Calculations on Zr2GaBi (space group Amm2) (+4.5% shear strain between [001] and [010]) with LDA yield a mean density of states in a window of roughly ±0.2 eV centred on EF of 0.356 states/eV per atom, a Fermi-surface average of vF of 3.749 10⁵ m/s, a strain energy of 4.052 meV atom⁻¹ and a shear stress component of 1.405 GPa.
Calculations on L12 ZrIr3 (space group Pm-3m) with GGA-PBE yield a mean density of states in a window of roughly ±0.2 eV centred on EF of 0.713 states/eV per atom, a Fermi-surface average of vF of 4.996 10⁵ m/s, an unscreened plasma energy averaged over polarisation directions of 6.062 eV and a ρ × λ (directional average) of 8.150 10⁻¹⁶ Ω m².
Calculations on MnFe2Pd (space group P-6m2) (at the lattice parameters of MnFe2Co) with GGA-PBE yield a mean density of states in a window of roughly ±0.2 eV centred on EF of 1.160 states/eV per atom, a Fermi-surface average of vF of 2.985 10⁵ m/s, a spin polarization around the Fermi energy of -21.18 %, a highest spin magnetic moment among all atomic sites of 0.481 μ_B, an unscreened plasma energy averaged over polarisation directions of 5.699 eV and a ħω_p,ab of 6.419 eV.
With r²SCAN, we obtain for BiFeO3 (space group Pm-3m) a mean density of states in a window of roughly ±0.2 eV centred on EF of 0.408 states/eV per atom, a spin polarization around the Fermi energy of -46.61 % and a highest spin magnetic moment among all atomic sites of 3.217 μ_B. Experimentally, BiFeO3 (R3c) has an ordered moment of 3.75 μB (for Fe).